{"compound": "Ba2Si3O8", "space_group": "P21", "system": "(102) surface", "method": "DFT (r2SCAN)", "surface energy [J/m2]": 0.79}
{"compound": "Cu2Ta4O11 (001)", "space_group": "C2/c, #15", "method": "r2SCAN+U", "remark": "may be polar", "surface energy [J/m2]": 1.32}
{"compound": "TmRhGe", "space_group": "Pnma", "system": "(210) surface", "method": "DFT (r2SCAN)", "surface energy [J/m2]": 1.52}
{"compound": "Fe2PdCu (100)", "space_group": "P4mm, #99", "method": "DFT (r2SCAN)", "surface energy [J/m2]": 1.98}